ionizing electron–Mn(OH)2 collision producing Mn(OH) + OH⁺ + 2e in the gas phase by ωB97M-V//ωB97X-D3(BJ) (remark: not checked against measurements) => 0 K thermochemical threshold energy 17.37 eV
hafnium silicate (HfSiO4) (space group I41/amd, no. 141), B–H defect pair (B_Si–H_i), ground-state structure at each charge state q by HSE06 (remark: the supercell may bias an open shell's anisotropy; not checked against measurements) => algebraically smallest eigenvalue of P_ij, the elastic dipole tensor, in the +1 charge state with E_F at the valence-band edge (positive if the crystal expands) -10.6 eV, elastic dipole tensor, middle principal component, q = +1, E_F at VBM, positive if the defect expands the lattice -9.5 eV, largest principal value of the elastic dipole tensor in charge state +1 with the Fermi level at the VBM (positive for lattice expansion) 2.7 eV
electron-impact ion-pair formation from gas-phase GeClBr3 giving GeBr3⁺ and Cl⁻ by ωB97M-V//ωB97X-D3(BJ) (remark: not checked against measurements) => 0 K thermochemical threshold energy 8.18 eV
IGZO (InGaZnO4) (space group P2/m, no. 10), N–vacancy defect pair (N_O–V_In), ordered cation distribution, stable (not metastable) configuration for each charge state by HSE06 (remark: depends on the cell's size; one charge is only metastable; not checked against measurements) => ε(+2/+1) − E_v 2.35 eV, pressure coefficient of the (+2/+1) charge transition level with respect to the valence band edge -52 meV/GPa, pressure derivative of the (+2/+1) level depth below the conduction-band minimum 75 meV/GPa
asymmetric Σ3 [1-10] tilt grain boundary with (552)/(112) boundary planes in fcc Al by r²SCAN + Landauer transport (remark: this method missed its lab check) => area-specific resistance 0.217 fΩ m², average reflection probability R for electrons incident from the (552) grain 22.3 %, average reflection probability R for electrons incident from the (112) grain 24.3 %, area-normalized Landauer conductance 1.072 ×10¹⁵ S/m²
reaction 2 TaBr5(g) + 13/2 [AlH(CH3)2]2(g) → Ta2Al(s) + 5 Al(CH3)3(g) + 4 Al(CH3)2Br(g) + 3 Al(CH3)Br2(g) + 13/2 H2(g) by CCSD(T) with measured sublimation enthalpies and rev-vdW-DF2's formation energy of the solid => heat of reaction at 298 K (ΔH) -1.32 eV
reaction [Ga(H2O)6]³⁺ + C3H2O4²⁻ ⇌ [Ga(C3H2O4)(H2O)4]⁺ + 2 H2O in aqueous solution, ligand, in any protonation state: malonate by ωB97M-V/SMD//B3LYP-D4 with no outer waters (remark: this method missed its lab check; the method's mean absolute error on like measurements is 8.1 log units) => log₁₀ K_bind (25 °C) 24.9, standard-state reaction Gibbs free energy (25 °C) -142.3 kJ/mol
diffusion of the Ti self-interstitial along the (131) twin boundary in C54 TiSi2, taking a as the shortest and c as the longest cell axis by RPBE (remark: not checked against measurements) => E_segr vs the same defect in bulk TiSi2 (<0 = bound) -1.10 eV
tetragonal (P42/nmc) ZrO2 with Sc on 6.25% of the cation sites and compensating vacancies on 1.56% of the O sites, clamped to the polar phase's (111) plane at +1% biaxial strain, in its own lowest orientation, one quasi-random Zr30Sc2O63 cell by r²SCAN+rVV10 => effective coordination number of scandium 5.7, average bond length l_av of Sc 2.124 angstrom, effective coordination number of zirconium 6.6, average bond length l_av of Zr 2.154 angstrom, effective coordination number of oxygen 3.3, average bond length l_av of O 2.152 angstrom
CH2CN + O → CHCN + OH reaction with all species adsorbed on Ni(111) by RPBE//rev-vdW-DF2 => reaction barrier referenced to the separately adsorbed reactants 1.42 eV
thermal ALD of Rh on Rh(111) using Rh(EtCp)(COD) followed by O3, doses: 10 Pa for 2 s then 100 Pa for 10 s, with 5 s purges, cod: 1,5-cyclooctadiene by a mean-field microkinetic model on r²SCAN+rVV10//rev-vdW-DF2 (worse than guessing on published processes) (remark: this model missed its lab check; the model has no sink for the precursor's carbon, so any that stays limits growth; the slab's lower magnetic state isn't used) => lower bound of the atomic layer deposition temperature window, scanned over 50–400 °C 250 °C
substitutional In at the Ta site 3.3 Å below the Si-terminated TaSi2(10-12) surface by BEEF-vdW on rescaled rev-vdW-DF2 geometries (remark: the same calculation in rev-vdW-DF2 missed its lab check on pure metals) => substitution energy of In for Ta (In referenced to gas-phase InH3 minus 3/2 H2, Ta to solid Ta) 2.11 eV, seg. energy (ref. like site at depth 4.2 Å, negative favors this site) -0.51 eV
zinc blende AlN with Be on 12.5% of the cation sites and compensating vacancies on 4.17% of the N sites, stress-free, one quasi-random Al42Be6N46 cell by LDA (remark: not checked against measurements) => unit-cell parameter a 4.316 angstrom
the aqueous equilibrium [Au(NH3)(H2O)3]³⁺ ⇌ [Au(NH3)(OH)(H2O)2]²⁺ + H⁺ by ωB97M-V/C-PCM//B3LYP-D4 with no outer waters and a literature proton hydration energy (remark: the same calculation in ωB97M-V/SMD missed its lab check) => acid ionization constant (pK_a) at 25 °C -28.0
Heusler ScNi2Ga by LAK (remark: not checked against measurements) => ρ₀ × λ, isotropic constant electron mean free path 8.79 ×10⁻¹⁶ Ω m²
gas-phase silylation Cu(dmap)2 + SiH4 → Cu(SiH3)(dmap) + Hdmap, Hdmap: 1-dimethylamino-2-propanol, dmap: 1-dimethylamino-2-propoxide by ωB97M-V//ωB97X-D3(BJ) (remark: not checked against measurements) => enthalpy of reaction at 298 K 113.7 kJ/mol, ΔG_rxn (100 °C, 1 bar) 85.5 kJ/mol, ΔG_rxn (200 °C, 1 bar) 77.8 kJ/mol, ΔG_rxn (300 °C, 1 bar) 69.9 kJ/mol, ΔG_rxn (400 °C, 1 bar) 62.1 kJ/mol
stack of HfO2/SiO2 on Si0.75Ge0.25(001) strained to Si, interface 2, the first interface of SiO2 with HfO2 by HSE06 (remark: one small model of the interface; the alloy is an ordered stand-in; this method missed its lab check) => valence band offset, E_V(a-SiO2) − E_V(a-HfO2) -0.31 eV, conduction-band discontinuity ΔE_c, amorphous HfO2 minus amorphous SiO2 -1.61 eV
polar orthorhombic HfO2 doped with 6.25% Sc (cation-site basis) with both compensating (1.56%) and uncompensated (3.12%) vacancies on the O sites, zero external stress, one Hf30Sc2O61 SQS supercell, one domain, index 1 for the long axis and 3 for the polar axis, pointing along P relative to fluorite by r²SCAN+rVV10 (remark: not checked against measurements) => C44 89 GPa, C55 89 GPa, C66 124 GPa
an N vacancy near the interface of Al2O3 on GaN(0001), 0.9 Å into the GaN from interface 2, the N face, (000-1), of GaN against Al2O3, at a site bonded to 1 Al + 3 Ga by HISS (remark: one site in one model; one charge is only metastable; the same calculation in HSE06 missed its lab check) => ε(0/-1) − E_VBM, GaN 4.37 eV
sp²-bonded a-BN with one extra Al atom, q = +1, midgap Fermi level, mean over the most stable site in each supercell by PBEsol on r²SCAN geometries (remark: not checked against measurements; the glass is a bond-switching model) => heat of solution relative to bulk Al -3.22 eV, E_sol (ref. free Al atom) -7.03 eV
gaseous Ni(OH)2, name: dihydroxonickel by B2GP-PLYP-D3(BJ)//ωB97X-D3(BJ) (remark: not checked against measurements; an electronic state is unsure) => vertical ionization potential 10.90 eV
gas-phase DEA reaction TeO2F + e⁻ → TeOF⁻ + O by ωB97M-V//ωB97X-D3(BJ) (remark: not checked against measurements) => 0 K thermochemical threshold energy 0.47 eV
Al5Mo (space group R-3c, no. 167) by PBEsol + Boltzmann transport (remark: the same calculation in r2SCAN missed its lab check) => ρ_a(295 K), phonon-limited 20.2 μΩ-cm, phonon-limited electrical resistivity along c at 295 K 20.0 μΩ-cm, ρ_ph,avg at 295 K (average over directions) 20.1 μΩ-cm
amorphous SiO2 film surface with an areal OH density of 4.1/nm², reaction O-H* + Ru(cymene)(chd) → O-Ru(chd)(cymene·H)* (Ru(cymene)(chd) = (1,3-cyclohexadiene)(p-cymene)ruthenium), surface cell area 1.45 nm² by r²SCAN+rVV10 (remark: one patch of a glass that a learned potential made; the reference surface relaxed to a lower form; the slab has a lower form) => H–C separation at the saddle point for the bond that forms 1.28 angstrom, Ru–O separation at the saddle point for the bond that forms 3.29 angstrom, O–H separation at the saddle point for the bond that breaks 1.58 angstrom, lower bound for the imaginary normal-mode frequency of the first-order saddle point 113 1/cm